{"formula": "TiP", "sg": "#194", "xc": "DFT-PBE", "formation enthalpy [eV/atom]": -1.2, "measured": "formation enthalpy = -282.8 kJ/mol, or -1.466 eV/atom (298 K, relative to red phosphorus)"}
{"formula": "Co4InGe", "sg": "#187", "xc": "DFT-PBE", "formation enthalpy [eV/atom]": 0.2}
{"formula": "TiBiSc2O6", "sg": "R32", "xc": "DFT-r2SCAN", "remark": "doubtful: it includes the strain energy of another functional's geometry", "formation enthalpy [eV/atom]": -2.8}
{"formula": "HfPtS4", "sg": "#10", "xc": "SCAN", "remark": "doubtful: it includes the strain energy of another functional's geometry", "formation enthalpy [eV/atom]": -1.1}
{"formula": "BiPd", "sg": "#194", "xc": "DFT-PBEsol", "formation enthalpy [eV/atom]": -0.3}
{"formula": "SnGeCO", "sg": "#156", "xc": "DFT-PBEsol", "formation enthalpy [eV/atom]": 0.1}
{"formula": "ordered InAs0.5Sb0.5", "sg": "#156", "xc": "PET-MAD-S 1.6 (machine-learned potential)", "formation enthalpy [eV/atom]": -0.3}
{"formula": "ordered Sb0.5P2.5Ga1.5Al0.5", "sg": "#160", "xc": "DFT-PBEsol", "formation enthalpy [eV/atom]": -0.2}
{"formula": "CoNi3Ge2Si2", "sg": "#6", "xc": "DFT (LDA)", "remark": "doubtful: it includes the strain energy of another functional's geometry", "formation enthalpy [eV/atom]": -0.4}
{"formula": "Bi2Sb2SeTe5", "sg": "Pm", "xc": "DFT-PBEsol", "remark": "doubtful: it includes the strain energy of another functional's geometry", "formation enthalpy [eV/atom]": -0.2}
{"formula": "PdTiN2", "sg": "#194", "xc": "SevenNet-l3i5 (machine-learned potential)", "remark": "doubtful: it relaxed to a cell whose proportions differ from the given one's by over 8%", "formation enthalpy [eV/atom]": -0.2}
{"formula": "Ag2Cu7Sn3", "sg": "#156", "xc": "DFT-PBEsol", "formation enthalpy [eV/atom]": 0.1}
{"formula": "BaCa2P2", "sg": "#36", "xc": "DFT-PBE", "formation enthalpy [eV/atom]": -1.1}
{"formula": "Ti4BNS2", "sg": "#164", "xc": "DFT-r2SCAN", "remark": "doubtful: it includes the strain energy of another functional's geometry", "formation enthalpy [eV/atom]": -1.5}
{"formula": "Nb2NiCo3", "sg": "#194", "xc": "PET-OMat-S (machine-learned potential)", "formation enthalpy [eV/atom]": -0.1}
{"formula": "Na2BiVO6", "sg": "#146", "xc": "DFT-PBE", "formation enthalpy [eV/atom]": -1.6}
{"formula": "DyNiGa", "sg": "#62", "xc": "DFT-PBE", "formation enthalpy [eV/atom]": -0.6}
{"formula": "Sb2SeTe2", "sg": "#12", "xc": "r²SCAN+D3(BJ)", "remark": "doubtful: it includes the strain energy of another functional's geometry", "formation enthalpy [eV/atom]": -0.1}
{"formula": "ordered Si2.5Ge0.5C2", "sg": "#160", "xc": "MS2", "remark": "doubtful: it includes the strain energy of another functional's geometry", "formation enthalpy [eV/atom]": 0.0}
{"formula": "Fe2CoNiB2", "sg": "Fmm2", "xc": "MACE-MPA-0 (machine-learned potential)", "formation enthalpy [eV/atom]": -0.3}
{"formula": "Pb3Ge5", "sg": "#21", "xc": "DFT (LDA)", "remark": "doubtful: it includes the strain energy of another functional's geometry", "formation enthalpy [eV/atom]": 0.2}
{"formula": "AlSb", "sg": "F-43m", "xc": "DFT-PBEsol", "formation enthalpy [eV/atom]": -0.1, "measured": "formation enthalpy = -50.4 kJ/mol (zincblende, 298.15 K)"}
{"formula": "ordered Cd0.25Mg0.75S", "sg": "#156", "xc": "PET-OMat-S+D3(BJ) (machine-learned potential)", "formation enthalpy [eV/atom]": -1.3}
{"formula": "ordered Cd0.75Zn0.25S", "sg": "#156", "xc": "rev-vdW-DF2", "formation enthalpy [eV/atom]": -0.8}